crystal, symmetry, case, theory, result
ScBi3S6, P2_1/m, "(001) slab, 11.0 Å thick", r2SCAN, computed band gap 1.16 eV
Hf5In2, P-1, "point defect Zn_In, 1 out of 8", HSE06, density of states N(E) averaged over approximately E_F ± 0.4 eV 0.706 states/eV per atom